Simulation summary

formula; space group; case; functional; remark; result
a (111) superlattice of perovskite SrTiO3 and CaHfO3; -; 2 and 2 cation planes in turn, stress-free; DFT (PBEsol); not checked against measurements; E_form from 0.5 perovskite-type SrTiO₃ and 0.5 perovskite-type CaHfO₃ 108.0 meV per formula unit
atomic H on the Cu(110) surface; -; 1.8 H atoms/nm², most stable site; rev-vdW-DF2; -; "maximum atomic displacement d_max in the host 0.12 angstrom; deformation energy E_def of the host lattice 0.04 eV"
amorphous HfO₂ with 6.7 OH/nm²; -; "reaction C6H13S* → C6H12 + S* + H* at a full inhibitor layer of hexanethiol (bound by HexSH + OH* → C6H13S* + H2O; 4.2 per nm²), 1.19 nm² supercell"; optB88-vdW//r2SCAN+rVV10; "r2SCAN+rVV10 missed its lab check on layers' densities and losses; one patch of a glass that a learned potential made"; "activation barrier 2.14 eV; reaction energy before product desorption 1.05 eV; energy of reaction to the separated products 2.28 eV; E_des of the gaseous product 1.23 eV"
gas-phase reaction SiCl3N(C(CH3)(NCH3))(CH3) → SiCl3NHCH3 + CH3NCCH2; -; -; r2SCAN+rVV10//PBE0-D3(BJ); not checked against measurements; reaction enthalpy at 298 K 158.2 kJ/mol
trigonal Ge₂Sr; P-3m1; r2SCAN-relaxed structure; r2SCAN + Boltzmann transport with a constant relaxation time; "this method missed its lab check on Hall coefficients for a constant mean free path; the mean Hall coefficient's sign depends on the scattering that is assumed; so anisotropic that a polycrystal's value can lie far from the mean"; "ordinary Hall coefficient R0 at 295 K in a weak field parallel to a (negative for electron-like carriers) 93.7 ×10⁻¹⁰ m³/C; ordinary weak-field Hall coefficient at 295 K with the field along the c axis (negative for electron-like carriers) 45.6 ×10⁻¹⁰ m³/C; orientationally averaged weak-field ordinary Hall coefficient at 295 K 77.7 ×10⁻¹⁰ m³/C"
Al; Fm-3m; interstitial O; DFT (PBEsol); not checked against measurements; defect formation energy relative to the lowest-energy O site 0.00 eV
monoclinic O₂Zr; P2₁/c; substitutional carbon on the oxygen site, defect charge +2, spin quantum number 1, O lattice site coordinated to 3 Zr, ⟨d⟩ = 2.09 Å, point symmetry approx. C1; HSE06 hybrid DFT; "this charge is never the stable one; the ground state is unsure"; "net spin magnetization summed over all C sites 1.21 electrons; net spin magnetization summed over all O sites 0.51 electrons; net spin magnetization summed over all Zr sites 0.28 electrons"
the reaction MoCl5(g) + 9 SiH3Cl(g) → MoSi2(s) + 7 SiCl2(g) + 27/2 H2(g); -; -; rev-vdW-DF2; this method missed its lab check, putting depositions too far uphill; "electronic energy change of the reaction, ΔE 4.27 eV; reaction free energy at 200 °C with each gas at 1 bar -2.58 eV; reaction free energy at 300 °C with each gas at 1 bar -3.84 eV; reaction free energy at 400 °C with each gas at 1 bar -5.12 eV"
amorphous InZnO_x (In/Zn = 2/1); -; "In atom (neighbours O at 2.02, 2.08, 2.16 and 2.18 Å; H at 1.85 Å; nearest metal In at 3.17 Å; 1.85 Å from the defect) at an O vacancy holding one H (charge -1; as H on metal; the missing O was bonded to 3 In; nearest metals In at 1.5 Å, In at 2.1 Å, In at 2.4 Å, Zn at 2.4 Å and In at 3.6 Å)"; HSE06 ΔSCF on r2SCAN geometries; "not checked against measurements; a learned potential made the glass; it may ionize in a larger cell; metals trap two of the electrons, and in HSE06 such forms are almost never as stable as charge +1; includes a lasting rearrangement of the glass; without the cell's charged background, about 0.2 eV higher per unit of positive charge"; In 3d BE shift vs. mean In BE of the defect-free film -0.13 eV
Sc substituting for Al paired with O substituting for N at the 180° domain wall on (21-30) in wurtzite AlN; -; IDB* with kinks 2.5 u.c. apart, migration step = shift of the existing kinks, q = +1, r1 = (0.333, 0.667, 0), r2 = (0.333, 0.667, -0.5) (fractional, nonpolar parent cell), A_wall = 82 Å² per defect; PBEsol on r2SCAN+rVV10 geometries; "not checked against measurements; uncorrected for its images' field, which can attract the wall"; "binding energy of the defect to the domain wall, positive for attraction 0.104 eV; absolute energy difference between the two domains 0.261 eV"
ruthenium interstitial in amorphous LaAlO₃; -; 0 charge state, average over supercells; r2SCAN meta-GGA; a learned potential made the glass; "Ru Bader charge, initial configuration of migration 0.21 e; M_tot (initial state of migration) 0 μ_B; closest-atom distance from Ru at the starting site for migration 2.10 angstrom; lattice strain energy of the amorphous network before the migration jump 1.25 eV"
clean Co(0001); -; "reaction Zr(NMe2)4 → C8H23N4Zr* + H* (by C-H scission; Zr(NMe2)4 = tetrakis(dimethylamido)zirconium), 0.84 nm² supercell"; RPBE//r2SCAN+rVV10; "r2SCAN+rVV10 missed its lab check on barriers; crowded by its periodic images"; "surface reaction barrier starting from the adsorbed state 0.76 eV; ΔETS (vs. separated reactants) 1.51 eV"
atomic B adsorbed on Ir(211); -; -; RPBE//rev-vdW-DF2; the same calculation in rev-vdW-DF2 missed its lab check; formation energy referenced to gas-phase BH₃ and H₂ -1.94 eV
F overlayer of adatoms on Si-terminated Mo₅Si₃(110); -; surface cell area 1.01 nm²; optB88-vdW//rev-vdW-DF2; "not checked against measurements; the surface itself rearranges; at best metastable in rev-vdW-DF2"; mean reaction energy per adsorbate for forming the adlayer from F₂(g), at 15.9 nm⁻² -3.61 eV
α-cristobalite SiO2(101) with 4.9 Cl per nm²; -; reaction HfCl4 → HfCl3* + Cl* (opening one of the surface's Si-O bonds), 1.63 nm² cell, gas at 10 Pa; transition-state theory on optB88-vdW//r2SCAN+rVV10; r2SCAN+rVV10 missed its lab check on sticking probabilities; "Arrhenius activation energy for reaction from the adsorbed state (250 °C) 2.42 eV; log10[k(250 °C)/s⁻¹] for the adsorbed precursor state reacting -11.8; log10 of the reverse rate constant in s⁻¹ at 250 °C 7.1; log10 of forward reaction events per site per second at 250 °C, disregarding the reverse reaction -20.6"
Sb substituting for one Si atom at a depth of 1.9 Å in Si-terminated NbSi₂(10-12); -; -; r2SCAN+rVV10 on rescaled rev-vdW-DF2 geometries; the same calculation in rev-vdW-DF2 missed its lab check on pure metals; "substitution energy of Sb for Si (Sb referenced to gas-phase SbH₃ minus 3/2 H₂, Si to solid Si) -0.08 eV; ΔE_seg (this site minus the equivalent site at 4.1 Å depth) -0.07 eV"